Computed values

Calculations on Cu4InGaAl2S8 (Amm2, orthorhombic) (+2% uniaxial strain along [100], other dimensions held) with HSE06 hybrid DFT yield a calculated direct band gap of 1.836 eV.
Calculations on TiNi6Pb (P4/mmm, tetragonal) with r2SCAN meta-GGA yield an incompressibility of 184 GPa.
With MACE-MPA-0 (machine-learned potential), we obtain for CrRu2Rh6 (C2/m) an E_form of 0.0 eV/atom.
Calculations on Mo2Co5NiAl4 (I4/mmm) with OFR2 yield an E_form of -0.4 eV/atom.
Calculations on C4H8N2O2S (P-1, triclinic) with r²SCAN+D3(BJ) (remark: doubtful) yield an electron effective mass m* of 3.67 m_0.
Calculations on BaCaBi (P4/nmm, tetragonal) with HSE06 hybrid DFT yield an electronic density of states near the Fermi level (within about 0.2 eV) of 1.568 states/eV per atom, a Hill-averaged shear modulus GH of 10.59 GPa, a Young's modulus (Voigt–Reuss–Hill average) of 27.36 GPa, a C11 of 41.79 GPa, a C12 of 17.09 GPa and a C13 of 11.77 GPa.
With MS-PBEl, we obtain for Sr2IrPtGa4 (Amm2, orthorhombic) (+0.75% biaxial strain in the (001) plane) an electronic density of states near the Fermi level (within about 0.2 eV) of 0.422 states/eV per atom.
With GGA-PBEsol, we obtain for ZnPb2Sn3Te5Se (Cm, monoclinic) a calculated band gap of 0.3 eV.